DD-RSH-CAM gives a H interstitial (H<sub>i</sub>) in YAl<sub>3</sub>N<sub>4</sub> [Cm] (ordered phase of the alloy) a minimum H–N interatomic distance in charge state +1 of 1.01 Å and a minimum H–Al interatomic distance in charge state -1 of 1.77 Å. DFT-HSE06 predicts that a H interstitial (H<sub>i</sub>) in ScAl<sub>7</sub>N<sub>8</sub> [Cm] (ordered phase of the alloy) has a minimum H–N interatomic distance in charge state +1 of 1.04 Å and a minimum H–Al interatomic distance in charge state -1 of 1.77 Å.